Simulation summary

AgCoLa2(010) (P2_1/m, no. 11) (8.9 Å thick) was studied in HSE06 (remark: doubtful: it includes the strain energy of another functional's geometry), where its E_surf equals 0.57 J m-2.
Within r²SCAN, RuMoNb6(100) (I4/mmm, no. 139) (11.3 Å thick) is found to have an E_surf of 2.56 J m-2.
Within N12, Co4ZrGe6(001) (I-42m, no. 121) (8.5 Å thick) (remark: doubtful: it includes the strain energy of another functional's geometry) is found to have an E_surf of 1.53 J m-2.
Within EAM (force field), PdCo3Ti4(11-20) (R-3m, no. 166) (8.5 Å thick) is found to have an E_surf of 1.58 J m-2.
Within GGA-PBEsol, Ni2Pd(10-11) (P-3m1, no. 164) (8.8 Å thick) is found to have an E_surf of 2.12 J m-2.
KCl2(010) (C2/m, no. 12) (10.8 Å thick) was studied in HSE12 (remark: doubtful: it includes the strain energy of another functional's geometry), where its E_surf equals 0.28 J m-2.
PbLi2GeSe4(100) (I-42m, no. 121) (10.3 Å thick) was studied in GGA-PBEsol, where its E_surf equals 0.34 J m-2.
ordered Hf0.8Ti0.2N(110) (I4/m, no. 87) (19.9 Å thick) was studied in GGA-PBEsol, where its E_surf equals 2.51 J m-2.
Within HSE06, ordered Sc0.75In0.25N(010) (Pmmn, no. 59) (11.3 Å thick) (remark: doubtful: it includes the strain energy of another functional's geometry) is found to have an E_surf of 1.17 J m-2.
Ag4TiSc(110) (P4/mmm, no. 123) (9.7 Å thick) was studied in HSE06 (remark: doubtful: it includes the strain energy of another functional's geometry), where its E_surf equals 1.11 J m-2.
Within mBEEF, Ti2CaN3(010) (Immm, no. 71) (6.2 Å thick) (remark: doubtful: it includes the strain energy of another functional's geometry) is found to have an E_surf of 1.20 J m-2.
Within PET-MAD-S 1.6 (machine-learned potential), the (10-11) surface of RaAs2O6 (P-31m) (13.9 Å film) is found to have an E_surf of 0.57 J m-2.
The (100) surface of CaCuBi (P4/nmm) (11.3 Å film) was studied in LDA, where its E_surf equals 0.93 J m-2.
The (10-10) surface of Sr3PtGa3Ge2 (P-62m) (18.6 Å film) was studied in MACE-MPA-0 (machine-learned potential), where its E_surf equals 0.63 J m-2.
Within SevenNet-l3i5 (machine-learned potential), CoLiNa2H6(110) (Fm-3m, no. 225) (7.4 Å thick) is found to have an E_surf of 0.48 J m-2.
Within TM, Ag3RbTe2(110) (C2/m, no. 12) (4.3 Å thick) (remark: doubtful: it includes the strain energy of another functional's geometry) is found to have an E_surf of 0.49 J m-2.
Within r²SCAN+D4, GaZn2AgS4(100) (I-42m, no. 121) (8.2 Å thick) (remark: doubtful: it includes the strain energy of another functional's geometry) is found to have an E_surf of 0.91 J m-2.
La4CSe3(010) (P2/c, no. 13) (8.4 Å thick) was studied in r²SCAN, where its E_surf equals 0.77 J m-2.
In8Ag(101) (I4/mmm, no. 139) (8.2 Å thick) was studied in HSE06 (remark: doubtful: it includes the strain energy of another functional's geometry), where its E_surf equals 0.37 J m-2.
Within PET-OMat-S (machine-learned potential), the (100) surface of BaAu2InBi (I-4m2) (9.4 Å film) is found to have an E_surf of 0.50 J m-2.
Within LDA, the (10-11) surface of Cu6Zn (R-3) (4.2 Å film) (remark: doubtful: it includes the strain energy of another functional's geometry) is found to have an E_surf of 2.05 J m-2.
Within r²SCAN, the (110) surface of ScZrP2 (P4/mmm) (7.9 Å film) is found to have an E_surf of 0.80 J m-2.
Within r²SCAN, Cd3MgSTe3(11-20) (P3m1, no. 156) (11.1 Å thick) is found to have an E_surf of 0.21 J m-2.
Within GGA-PBEsol, PdZrGe(001) (Pnma, no. 62) (11.5 Å thick) is found to have an E_surf of 2.37 J m-2.
Within PET-MAD-S 1.6 (machine-learned potential), PdBa2PH(010) (P2_1/m, no. 11) (4.4 Å thick) is found to have an E_surf of 0.53 J m-2.
Within HSE03, the (110) surface of TiIrCoAl (P4mm) (8.5 Å film) (remark: doubtful: it includes the strain energy of another functional's geometry) is found to have an E_surf of 1.75 J m-2.
Ni4Rh3(101) (I4/mmm, no. 139) (7.8 Å thick) was studied in GGA-PBEsol, where its E_surf equals 2.63 J m-2.
Ir3RuLa2(10-10) (P6_3/mmc, no. 194) (14.1 Å thick) was studied in HSE06 (remark: doubtful: it includes the strain energy of another functional's geometry), where its E_surf equals 1.70 J m-2.
Within HSE06, the (100) surface of Mn2Hg5 (P4/mbm) (9.7 Å film) (remark: doubtful: it includes the strain energy of another functional's geometry) is found to have an E_surf of 0.50 J m-2.
Within GGA-PBEsol, CuY2Ge6(010) (Amm2, no. 38) (6.0 Å thick) is found to have an E_surf of 1.10 J m-2.
Within LDA, the (110) face of hafnon (HfSiO4) (9.3 Å thick) (remark: doubtful: it includes the strain energy of another functional's geometry) is found to have an E_surf of 1.65 J m-2.
Within r²SCAN, the (010) surface of Ga5Ge (Cmmm) (17.9 Å film) is found to have an E_surf of 0.60 J m-2.